Compound, Space group, System, Theory, Remark, "Transverse orbital magnetoresistance Δρ/ρ (averaged over three axes, with field times mean free path at 100 T nm) [%]", "Transverse orbital magnetoresistance Δρ/ρ (averaged over three axes, with field times mean free path at 1000 T nm) [%]", "Longitudinal orbital magnetoresistance Δρ/ρ (averaged over three axes, with field times mean free path at 100 T nm) [%]", "Longitudinal orbital magnetoresistance Δρ/ρ (averaged over three axes, with field times mean free path at 1000 T nm) [%]"
L12 Mg3In, Pm-3m, r2SCAN structure, PBEsol + Boltzmann transport with a constant mean free path, not checked against measurements, 2.4, 49, 1.7, 29
ZrCuSn, Pnma, "r2SCAN-relaxed structure, b < a < c", LAK + Boltzmann transport with a constant mean free path, not checked against measurements, 1.3, 40, 0.72, 21
Lu₅Ir₂, C2/c, "r2SCAN-relaxed structure, b < c < a", HSE06 + Boltzmann transport with a constant mean free path, not checked against measurements, 3.5, 72, 2.0, 36
Ca₅Pt₃, I4/mcm, r2SCAN-relaxed structure, LAK + Boltzmann transport with a constant mean free path, not checked against measurements, 2.9, 85, 1.3, 26
LuNiPb, P-62m, r2SCAN-relaxed structure, r²SCAN+SOC + Boltzmann transport with a constant mean free path, not checked against measurements, 0.93, 35, 0.31, 14
LaIrSi₃, I4mm, r2SCAN-relaxed structure, LAK + Boltzmann transport with a constant mean free path, not checked against measurements, 0.79, 30, 0.33, 11
CaTl₃, Pm-3m, r2SCAN-relaxed structure, PBEsol + Boltzmann transport with a constant mean free path, not checked against measurements, 2.2, 51, 1.2, 18
La₃Al₁₁, Immm, "crystal structure from r²SCAN, cell edges a, b, c in order of increasing length", r²SCAN+SOC + Boltzmann transport with a constant mean free path, not checked against measurements, 6.3, 110, 3.3, 37
body-centered cubic potassium, -, r2SCAN-relaxed structure, LAK + Boltzmann transport with a constant mean free path, not checked against measurements, 0.00, 0.001, 0.00, 0.00
distorted 1T-niobium ditelluride, -, "r2SCAN-relaxed structure, b < c < a", LAK + Boltzmann transport with a constant mean free path, "not checked against measurements; without dispersion, so weakly bound layers or chains may lie too far apart", 3.2, 64, 2.2, 34
LiYCu₂P₂, P-3m1, r2SCAN-relaxed structure, r²SCAN+SOC + Boltzmann transport with a constant mean free path, not checked against measurements, 2.1, 110, 0.83, 26
NbCoSi, Pnma, "r2SCAN structure, axes b < a < c", r²SCAN + Boltzmann transport with a constant mean free path, not checked against measurements, 2.1, 72, 0.92, 21
Sr₂Rh₅B₄, Fmmm, "crystal structure from r²SCAN, cell edges a, b, c in order of increasing length", LAK + Boltzmann transport with a constant mean free path, not checked against measurements, 1.5, 42, 0.67, 18
LiAg, I41/amd, r2SCAN structure, r²SCAN + Boltzmann transport with a constant mean free path, not checked against measurements; the lattice has imaginary phonons at 295 K in one or more functionals, 0.89, 25, 0.48, 17
C14 Laves phase Na₂Ba, P6₃/mmc, r2SCAN-relaxed structure, r²SCAN+SOC + Boltzmann transport with a constant mean free path, "not checked against measurements; a lower, magnetic state may exist", 6.2, 120, 2.3, 23
LuMo6Se8, R-3, r2SCAN structure, r²SCAN + Boltzmann transport with a constant mean free path, not checked against measurements, 1.6, 41, 0.74, 26